DFT results

| Formula | Space group | System | Method | Remark | Top optical phonon [cm-1] |
|---|---|---|---|---|---|
| Pd2AuZn3 | P4/mmm | +1% biaxial strain in the (001) plane | PET-OMAD-S (machine-learned potential) | without LO-TO splitting | 201 |
| Si₂CN₄ | Aea2, no. 41 | uniaxially strained by -2.4% along [100] | PBEsol | without LO-TO splitting | 2305 |
| IrPtSi₂ | Pmc2₁, no. 26 | - | PBEsol | without LO-TO splitting | 445 |
| WNiSi₂ | Cm, no. 8 | - | PBEsol | without LO-TO splitting | 441 |